* Hf$_2$BCl$_2$ (R-3m, No. 166): r2SCAN+rVV10 mean plasma frequency within the layers 4.90 eV